Computed values

Task: estimate the PBEsol+DMFT result for TiAl3-type VPt<sub>3</sub>.
Answer: maximum dynamically screened moment of a d shell in the paramagnetic state 0.656 μ_B and max. d-shell μ<sub>inst</sub> 1.972 μ_B

Q: What does PBEsol+DMFT give for a neutral fluorine vacancy (site 5 of 6) in Cu1 F11 Na1 Zr2 (P-1) (30-atom cell)?
A: The maximum dynamically screened moment of a d shell in the paramagnetic state is 0.977 μ_B and the max. d-shell μ<sub>inst</sub> is 0.995 μ_B.

Q: What does PBEsol+DMFT give for the (100) surface of D022 NbAl<sub>3</sub> (3.8 Å film)?
A: The maximum dynamically screened moment of a d shell in the paramagnetic state is 0.245 μ_B, the max. d-shell μ<sub>inst</sub> is 1.782 μ_B and the mass enhancement factor is 1.080.

Q: What does PBEsol+DMFT give for a sheet of MnAsS4?
A: The maximum dynamically screened moment of a d shell in the paramagnetic state is 2.434 μ_B and the max. d-shell μ<sub>inst</sub> is 2.820 μ_B.

Q: What does PBEsol+DMFT give for Ca1 Ni1 O1 (P4<sub>2</sub>/mmc)?
A: The maximum dynamically screened moment of a d shell in the paramagnetic state is 0.000 μ_B and the max. d-shell μ<sub>inst</sub> is 0.842 μ_B.

Task: estimate the PBEsol+DMFT result for Al1 Cr5 (P4/mmm).
Answer: maximum dynamically screened moment of a d shell in the paramagnetic state 1.107 μ_B, max. d-shell μ<sub>inst</sub> 2.357 μ_B and mass enhancement factor 1.956

Q: What does PBEsol+DMFT give for FeCo7Pd4 (P3m1)?
A: The maximum dynamically screened moment of a d shell in the paramagnetic state is 1.723 μ_B and the max. d-shell μ<sub>inst</sub> is 2.390 μ_B.

Task: estimate the PBEsol+DMFT result for Co1 Cu16 Ru1 (C2/m).
Answer: maximum dynamically screened moment of a d shell in the paramagnetic state 1.465 μ_B, max. d-shell μ<sub>inst</sub> 1.752 μ_B and mass enhancement factor 3.453